First-principles data

r²SCAN gives rhombohedral Sr$_{3}$VAsO$_{8}$ (R3m, #160) (remark: doubtful) a directionally averaged hole effective mass (harmonic mean) of 2.291 m₀. GGA-PBEsol predicts that rhombohedral KAlSe$_{2}$ (R$\bar{3}$m, #166) has a directionally averaged hole effective mass (harmonic mean) of 0.531 m₀, a Voigt–Reuss–Hill shear modulus of 28.15 GPa, a Young's modulus (Voigt–Reuss–Hill average) of 70.53 GPa, a stiffness matrix element C11 of 90.77 GPa and a stiffness matrix element C12 of 33.29 GPa.